Calculated properties

At the r²SCAN+D4 level, Cd2P2O7 (space group C2/m) shows a calculated band gap of 3.79 eV.
According to DD-r²SCANH with spin-orbit coupling, CuLiO2 (space group Cmme) has a calculated band gap of 2.39 eV.
At the HSE06 level, ordered Cs0.5Li0.5H (space group P4/mmm) shows a calculated band gap of 1.48 eV.
At the HSE06 level, ordered Sn0.5Ge0.5S (space group P2/m) shows a calculated band gap of 0.68 eV.
According to r²SCAN+rVV10, SnLi2Se3 (space group Cc) has a calculated band gap of 1.68 eV.
At the r²SCAN+D4 level, ThPBr (space group R-3m) shows a calculated band gap of 1.44 eV.
According to HSE06, RhTmS3 (space group R-3) (remark: 4f levels left out) has a calculated band gap of 1.73 eV.
At the r²SCAN+rVV10 level, HfGeO4 (space group I41/a) shows a calculated band gap of 5.02 eV.
According to HSE06, Ba4BeZnP4 (space group I222) has a calculated band gap of 1.16 eV.
According to r2SCAN, ordered Cs0.5Li1.5O (space group P63/mmc) has a calculated band gap of 2.71 eV.
According to r2SCAN, Be4Sr3N4Te (space group P4/nbm) has a calculated band gap of 1.70 eV.
At the HSE06 level, K2H2TeO5 (space group P-1) shows a calculated band gap of 4.57 eV.
According to DD-r²SCANH with spin-orbit coupling, BeSrSi2N4 (space group P-62c) has a calculated band gap of 5.04 eV.
According to r²SCAN+rVV10, Sr2ScO3Cl (space group P4/nmm) has a calculated band gap of 4.60 eV.
At the r2SCAN level, BiCaLi (space group Pnma) shows a calculated band gap of 0.93 eV.
According to HSE06, ThBi2O4Se (space group P4/mmm) has a calculated band gap of 0.77 eV.